DFT results

When Th4Cm3O14 (C2/m) is calculated with r2SCAN meta-GGA, the magnitude of the Cm spin magnetic moment with spin-orbit coupling is 5.64 μ_B.

When Tl3Co2Cl8 (C2/m) is calculated with r²SCAN+U+rVV10, the magnitude of the Co spin magnetic moment with spin-orbit coupling is 2.65 μ_B.

When Tl3Ce2SnS6 (C2/m) is calculated with r²SCAN+rVV10, the magnitude of the Ce spin magnetic moment with spin-orbit coupling is 0.55 μ_B.

When Ni5Pt6Al (C2/m) is calculated with r2SCAN meta-GGA, the magnitude of the Ni spin magnetic moment with spin-orbit coupling is 0.92 μ_B, the magnitude of the Pt spin magnetic moment with spin-orbit coupling is 0.27 μ_B and the total spin mag. moment incl. SO coupling is 5.82 μB per formula unit.

We ran r2SCAN meta-GGA on Rh2Pt9Ag (P4/mmm) and found that its magnitude of the Rh spin magnetic moment with spin-orbit coupling is 0.49 μ_B.

When Cs2PaUSe6 (Fm-3m) is calculated with r²SCAN+rVV10, the magnitude of the U spin magnetic moment with spin-orbit coupling is 1.17 μ_B.

We ran r²SCAN+U on NiCr2PaO8 (I-4m2) and found that its magnitude of the Ni spin magnetic moment with spin-orbit coupling is 1.75 μ_B and its total spin mag. moment incl. SO coupling is 1.00 μB per formula unit.

When KAgUS3 (P2_1/m) is calculated with r²SCAN+rVV10, the magnitude of the U spin magnetic moment with spin-orbit coupling is 1.77 μ_B and the total spin mag. moment incl. SO coupling is 1.89 μB per formula unit.

When Ra3Os2O9 (R-3m) is calculated with r2SCAN meta-GGA, the magnitude of the Os spin magnetic moment with spin-orbit coupling is 0.58 μ_B.

We ran r2SCAN meta-GGA on CdCrPa2O8 (I-4) and found that its magnitude of the Cr spin magnetic moment with spin-orbit coupling is 1.53 μ_B and its total spin mag. moment incl. SO coupling is 2.00 μB per formula unit.

We ran r2SCAN meta-GGA on Pd2Pt (P-3m1) and found that its magnitude of the Pd spin magnetic moment with spin-orbit coupling is 0.25 μ_B, its magnitude of the Pt spin magnetic moment with spin-orbit coupling is 0.20 μ_B and its total spin mag. moment incl. SO coupling is 0.67 μB per formula unit.

When Li4CrW3O12 (P1) is calculated with r²SCAN+U, the magnitude of the Cr spin magnetic moment with spin-orbit coupling is 2.38 μ_B.

We ran r²SCAN+U on Ba2CrHfO6 (I4/mmm) and found that its magnitude of the Cr spin magnetic moment with spin-orbit coupling is 1.70 μ_B.

When PbZnNiO4 (Imma) is calculated with r²SCAN+U, the magnitude of the Ni spin magnetic moment with spin-orbit coupling is 1.70 μ_B.

When Fr2RbGdCl6 (Fm-3m) is calculated with r²SCAN+rVV10, the magnitude of the Gd spin magnetic moment with spin-orbit coupling is 6.91 μ_B and the total spin mag. moment incl. SO coupling is 6.97 μB per formula unit.

We ran r2SCAN meta-GGA on Cu2NiSbS4 (I-42m) and found that its magnitude of the Ni spin magnetic moment with spin-orbit coupling is 0.86 μ_B.

We ran r2SCAN meta-GGA on SrScPuO6 (P-31c) and found that its magnitude of the Pu spin magnetic moment with spin-orbit coupling is 1.06 μ_B and its total spin mag. moment incl. SO coupling is 0.96 μB per formula unit.

We ran r²SCAN+rVV10 on GdYH2I4 (P-6m2) and found that its magnitude of the Gd spin magnetic moment with spin-orbit coupling is 6.86 μ_B.

When Ti2VSn (P4/mmm) is calculated with r2SCAN meta-GGA, the magnitude of the Ti spin magnetic moment with spin-orbit coupling is 0.53 μ_B and the magnitude of the V spin magnetic moment with spin-orbit coupling is 1.43 μ_B.

We ran r2SCAN meta-GGA on Li3PuAs2 (P-3m1) and found that its magnitude of the Pu spin magnetic moment with spin-orbit coupling is 4.69 μ_B and its total spin mag. moment incl. SO coupling is 4.85 μB per formula unit.

When BaAmF5 (C2/c) is calculated with r2SCAN meta-GGA, the magnitude of the Am spin magnetic moment with spin-orbit coupling is 5.29 μ_B.

We ran r²SCAN+U+rVV10 on α-cobalt(II) iodide and found that its magnitude of the Co spin magnetic moment with spin-orbit coupling is 2.62 μ_B.

We ran r2SCAN meta-GGA on U2Np3ScP6 (C2/m) and found that its magnitude of the U spin magnetic moment with spin-orbit coupling is 1.99 μ_B, its magnitude of the Np spin magnetic moment with spin-orbit coupling is 3.37 μ_B and its total spin mag. moment incl. SO coupling is 15.97 μB per formula unit.

We ran r2SCAN meta-GGA on Zr3CoIr2Al3 (P-62m) and found that its magnitude of the Co spin magnetic moment with spin-orbit coupling is 0.57 μ_B.

When TiV2W (Fm-3m) is calculated with r2SCAN meta-GGA, the magnitude of the Ti spin magnetic moment with spin-orbit coupling is 0.66 μ_B, the magnitude of the V spin magnetic moment with spin-orbit coupling is 1.05 μ_B, the magnitude of the W spin magnetic moment with spin-orbit coupling is 0.43 μ_B and the total spin mag. moment incl. SO coupling is 2.77 μB per formula unit.

When Fr3Fe2Cl8 (C2/m) is calculated with r²SCAN+U+rVV10, the magnitude of the Fe spin magnetic moment with spin-orbit coupling is 3.72 μ_B and the total spin mag. moment incl. SO coupling is 8.99 μB per formula unit.

We ran r2SCAN meta-GGA on FeCoPt6 (P4/mmm) and found that its magnitude of the Fe spin magnetic moment with spin-orbit coupling is 3.55 μ_B and its magnitude of the Co spin magnetic moment with spin-orbit coupling is 2.34 μ_B.

We ran r2SCAN meta-GGA on CrRh6Pt (P4/mmm) and found that its magnitude of the Cr spin magnetic moment with spin-orbit coupling is 2.59 μ_B, its magnitude of the Pt spin magnetic moment with spin-orbit coupling is 0.22 μ_B and its total spin mag. moment incl. SO coupling is 0.96 μB per formula unit.

When K2YPuSe4 (P2/m) is calculated with r²SCAN+rVV10, the magnitude of the Pu spin magnetic moment with spin-orbit coupling is 4.63 μ_B and the total spin mag. moment incl. SO coupling is 4.85 μB per formula unit.

When LaTiSb2 (P4/nmm) is calculated with r²SCAN+rVV10, the magnitude of the Ti spin magnetic moment with spin-orbit coupling is 0.98 μ_B.

When Li2BiNpSe4 (P2/m) is calculated with r2SCAN meta-GGA, the magnitude of the Np spin magnetic moment with spin-orbit coupling is 3.58 μ_B and the total spin mag. moment incl. SO coupling is 3.87 μB per formula unit.

We ran r2SCAN meta-GGA on HfFeCo2B (P4/mmm) and found that its magnitude of the Hf spin magnetic moment with spin-orbit coupling is 0.19 μ_B, its magnitude of the Fe spin magnetic moment with spin-orbit coupling is 1.08 μ_B, its magnitude of the Co spin magnetic moment with spin-orbit coupling is 0.44 μ_B and its total spin mag. moment incl. SO coupling is 1.41 μB per formula unit.